First-principles data

| Compound | Symmetry | System | Theory | Remark | Formation energy per atom [eV/atom] | experiment |
|---|---|---|---|---|---|---|
| TlAuI6 | C2/m, #12 | - | DFT (LDA) | doubtful: it relaxed to a cell whose proportions differ from the given one's by over 8% | -0.60 | - |
| Ga4NP3 | P3m1, #156 | - | DFT-r2SCAN | - | -0.36 | - |
| Mg2Hg4Se5S | P1, #1 | - | r2SCAN+rVV10+SOC | - | -0.65 | - |
| B19 VPt | - | - | MACE-MPA-0 (machine-learned potential) | - | -0.54 | - |
| NiAu3As8 | R-3, #148 | - | r2SCAN+rVV10 | - | -0.07 | - |
| Sn5Se7 | C2/m, #12 | - | DFT-PBEsol | - | -0.39 | - |
| Rb2AgNbS4 | Fddd | - | DFT-r2SCAN | - | -1.23 | - |
| ordered AlP0.25As0.25Sb0.5 | Amm2, #38 | - | r2SCAN+rVV10 | doubtful: it includes the strain energy of another functional's geometry | -0.39 | - |
| CaRuGa2 | R-3m, #166 | - | DFT-r2SCAN | - | -0.40 | - |
| V5Cr | P63/mmc | - | DFT-r2SCAN | - | 0.09 | - |
| Sr3Ca5 | Cmmm | - | r2SCAN+rVV10 | - | 0.01 | - |
| BaAl2Sn2 | P4/nmm, #129 | - | DFT-PBEsol | - | -0.35 | - |
| Hf4ZrBN4 | I4/m, #87 | - | SCAN+rVV10 | doubtful: it includes the strain energy of another functional's geometry | -1.81 | - |
| W2S3Te | P2/m | sheet, 1 layer | r2SCAN+D3(BJ) | - | -0.65 | - |
| Zr4Ta2SiC4 | C2/m | - | SCAN | doubtful: it includes the strain energy of another functional's geometry | -0.65 | - |
| arsenic trisulfide | C2/m, #12 | - | r2SCAN+D4 | doubtful: it includes the strain energy of another functional's geometry | -0.16 | As2S3 (orpiment, P21/c): formation enthalpy = -96.2 kJ/mol, or -0.199 eV/atom (298.15 K) |
| ZrTaNbMoS8 | Pmm2 | - | r2SCAN+rVV10 | - | -1.28 | - |
| V7Fe6 | R-3m | - | PET-OMat-S (machine-learned potential) | - | -0.12 | - |
| ordered In0.5Ga0.5S | C2/m, #12 | - | BEEF-vdW | - | -0.63 | - |
| PtPd2Ag3 | P-3m1, #164 | - | DFT-r2SCAN | - | -0.04 | - |
| ZnSe | P42/mnm | - | DFT-HSE06 | - | -0.82 | ZnSe (F-43m): formation enthalpy = -163.2 kJ/mol, or -0.8457 eV/atom (298 K) |
| NbWO5 | P4/nmm, #129 | - | DFT-r2SCAN | - | -2.49 | - |
| In3Bi3Se7S | R3m, #160 | - | DFT-PBEsol | - | -0.37 | - |
| Ga3AlN3P | R3m, #160 | - | PET-MAD-S 1.6+D3(BJ) (machine-learned potential) | - | -0.64 | - |